DFT results

Task: estimate the DFT-r2SCAN result for BaIn [Cmcm].
Answer: phonon energy at 50% accumulation of the 77 K electrical resistivity 8.3 meV

Task: estimate the DFT-r2SCAN result for PrRhIn [P-62m].
Answer: phonon energy at 50% accumulation of the 77 K electrical resistivity 9.4 meV

Task: estimate the DFT-r2SCAN result for BaPd3Zn2 [P6/mmm].
Answer: phonon energy at 50% accumulation of the 77 K electrical resistivity 11 meV

Task: estimate the DFT-r2SCAN result for ScMo [P4/nmm].
Answer: phonon energy at 50% accumulation of the 77 K electrical resistivity 19 meV

Task: estimate the DFT-r2SCAN result for Ca2Ir2Cu [Immm].
Answer: phonon energy at 50% accumulation of the 77 K electrical resistivity 12 meV

Q: What does DFT-r2SCAN give for Er3Ni6Al2 [Im-3m]?
A: The phonon energy at 50% accumulation of the 77 K electrical resistivity is 13 meV.

Q: What does DFT-r2SCAN give for Y2VRu3 [P6_3/mmc]?
A: The phonon energy at 50% accumulation of the 77 K electrical resistivity is 12 meV.

Q: What does PBEsol with spin–orbit coupling give for NiPtCuGa [Pmmm]?
A: The phonon energy at 50% accumulation of the 77 K electrical resistivity is 12 meV.

Task: estimate the DFT-r2SCAN result for Ta3Al2C [P4132].
Answer: phonon energy at 50% accumulation of the 77 K electrical resistivity 15 meV

Q: What does DFT-r2SCAN give for NiPdAs [P-62m]?
A: The phonon energy at 50% accumulation of the 77 K electrical resistivity is 9.4 meV.

Q: What does PBEsol with spin–orbit coupling give for Rb2Hg7 [P-3m1]?
A: The phonon energy at 50% accumulation of the 77 K electrical resistivity is 3.5 meV.

Task: estimate the DFT-r2SCAN result for Pd7Ga3 [C2/m].
Answer: phonon energy at 50% accumulation of the 77 K electrical resistivity 9.4 meV

Q: What does DFT-r2SCAN give for Ca3Zn3Al [Cmcm]?
A: The phonon energy at 50% accumulation of the 77 K electrical resistivity is 14 meV.

Q: What does DFT-r2SCAN give for Ti6Ni7Ga16 [Fm-3m]?
A: The phonon energy at 50% accumulation of the 77 K electrical resistivity is 10 meV.

Q: What does DFT-r2SCAN give for Ta2Ge [I4/mcm]?
A: The phonon energy at 50% accumulation of the 77 K electrical resistivity is 11 meV.

Q: What does DFT-r2SCAN give for Dy2Pd2In [P4/mbm]?
A: The phonon energy at 50% accumulation of the 77 K electrical resistivity is 9.4 meV.